At the r2SCAN+rVV10 level, the reaction Si-Si + HCl → Si-Cl + H-Si of one molecule with one Si-Si bond in amorphous Si40O70 cell representing SiOₓ at x = 1.75 (at one 2.35 Å bond picked for a low transition state, with the attacked Si bonded to 3 O and 1 Si, and the leaving Si to 3 O and 1 Si at angles of 105°, 112° and 116° to the bond) (remark: the glass is a bond-switching model; other bonds change too) shows a change in zero-point energy from the isolated gas molecule and empty glass to the transition state of 0.01 eV.
According to r2SCAN+rVV10, the reaction Si-CH3 + HBr → Si-Br + CH4 of one molecule with one Si-CH3 bond in Si40C44H60 model of a-SiC:H at 42 at% H (at one 1.89 Å bond picked for a low product, with the attacked Si bonded to 4 C, and the leaving C to 3 H and 1 Si at angles of 104°, 109° and 122° to the bond) (remark: the glass is a bond-switching model; the highest of 2 saddles; a higher saddle may lie on the way) has a change in zero-point energy from the isolated gas molecule and empty glass to the transition state of 0.03 eV.
According to r2SCAN+rVV10, the reaction P-O + H2S → P-SH + H-O of one molecule with one P-O bond in phosphosilicate glass with one P to eight Si (modelled as Si32P4O74) (at one 1.55 Å bond picked as typical, with the attacked P bonded to 4 O, and the leaving O to 1 P and 1 Si at an angle of 152° to the bond) (remark: the glass is a bond-switching model; other bonds change too; the highest of 2 saddles; a higher saddle may lie on the way) has a change in zero-point energy from the isolated gas molecule and empty glass to the transition state of 0.09 eV.
According to r2SCAN+rVV10, the reaction In-O + NH3 → In-NH2 + H-O of one molecule with one In-O bond in InGaZnO4 (amorphous) (at one 2.27 Å bond picked for a low product, with the attacked In bonded to 5 O, and the leaving O to 1 Ga, 2 Zn and 1 In at angles of 90°, 95° and 118° to the bond) (remark: a learned potential made the glass; other bonds change too; the attacked bond doesn't fully break; includes a lasting rearrangement of the glass) has a change in zero-point energy from the isolated gas molecule and empty glass to the transition state of 0.01 eV and a ZPE(products) − ZPE(free reactant molecule) − ZPE(empty glass) of 0.10 eV.
According to r2SCAN+rVV10, the reaction Si-N + HBr → Si-Br + H-N of one molecule with one Si-N bond in Si4O5N2 (amorphous) (at one 1.73 Å bond picked as typical, with the attacked Si bonded to 2 O and 2 N, and the leaving N to 3 Si at angles of 107° and 129° to the bond) (remark: a learned potential made the glass; the highest of 2 saddles; the attacked bond doesn't fully break) has a change in zero-point energy from the isolated gas molecule and empty glass to the transition state of 0.02 eV.
According to r2SCAN+rVV10, the reaction Si-O + HBr → Si-Br + H-O of one molecule with one Si-O bond in amorphous silicon oxycarbide with 9% C and no H (modelled as Si42C10O64) (at one 1.66 Å bond picked as typical, with the attacked Si bonded to 3 O and 1 C, and the leaving O to 2 Si at an angle of 129° to the bond) (remark: the glass is a bond-switching model; rough, as the saddle's unstable mode wasn't resolved; the attacked bond doesn't fully break) has a change in zero-point energy from the isolated gas molecule and empty glass to the transition state of 0.11 eV.
According to r2SCAN+rVV10, the ligand transfer F* + HCOOH → HCOO* + HF, which hands HCOO to a top Al atom (originally bonded to 4 F and 2 O) on amorphous AlOF (1.39 nm² cell) (remark: one site of one small amorphous model; the starting site has a lower form) has a zero-point energy correction to the transition-state energy, relative to the separated reactants of -0.04 eV.
At the r2SCAN+rVV10 level, the etch step (*O)SiCl3 + HCl(g) + H2O(g) → *OH + H2O(g) + SiCl4(g) (HCl breaking the last Si-O back bond, with H2O as the proton's relay; once the site has reacted with 2 HCl) on OH-terminated SiO2(101) (α-cristobalite, single silanols, 4.9 OH nm⁻²) (1.63 nm² cell) (remark: the saddle covers only a later part of the step; the saddle covers only part of the step) shows a ZPE correction to the transition-state energy relative to the separated reactants of 0.23 eV.